First-principles data

At the DFT (r2SCAN) level, an isolated Pt solute atom in cubic Co25 Ni4 in I4̄3m, cubic shows a heat of solution of Pt of -0.79 eV, a heat of solution of Pt at saturation of -0.32 eV and a change of volume by one atom of Pt of 3.8 Å³.
According to DFT (r2SCAN), an isolated Pt solute atom in rhombohedral Rh9 Ti2 W1 in R3m, rhombohedral has a heat of solution of Pt of -0.80 eV, a heat of solution of Pt at saturation of 0.13 eV and a change of volume by one atom of Pt of 1.3 Å³.
According to DFT-PBEsol, an isolated Pt solute atom in monoclinic N6 Sc1 Zr5 in C2/m, monoclinic has a heat of solution of Pt of 2.55 eV, a heat of solution of Pt at saturation of 3.42 eV and a change of volume by one atom of Pt of 16.7 Å³.
According to DFT-PBEsol, an isolated Pt solute atom in cubic ZrN has a heat of solution of Pt of 2.53 eV, a heat of solution of Pt at saturation of 4.15 eV and a change of volume by one atom of Pt of 17.0 Å³.
At the DFT (r2SCAN) level, an isolated Pt solute atom in D03 Ta₃W in Fm3̄m, cubic shows a heat of solution of Pt of -1.88 eV, a heat of solution of Pt at saturation of 0.10 eV and a change of volume by one atom of Pt of -1.9 Å³.
According to DFT (r2SCAN), a dilute Pt solute in ScHf5N5 in C2/m has a heat of solution of Pt of 1.95 eV, a heat of solution of Pt at saturation of 4.20 eV and a change of volume by one atom of Pt of 4.7 Å³.
At the DFT (r2SCAN) level, a dilute Pt solute in Zr5C4 in R-3m shows a heat of solution of Pt of 0.17 eV, a heat of solution of Pt at saturation of 2.36 eV and a change of volume by one atom of Pt of 12.8 Å³.
According to DFT (r2SCAN), a dilute Pt solute in ScZr3N in Pm-3m has a heat of solution of Pt of -1.96 eV, a heat of solution of Pt at saturation of 0.83 eV and a change of volume by one atom of Pt of -9.9 Å³.